Simulation summary

## La4AuGeN [Cmcm]
DFT-r2SCAN results
states at the Fermi level: 0.16 per eV per atom

## rubidium sodium lithium antimonide RbNaLiSb [R3m]
r²SCAN + spin-orbit coupling results
valence spin splitting: 0.00 meV
conduction spin splitting: 0.00 meV
conduction spin splitting coefficient α: 0.08 eV Å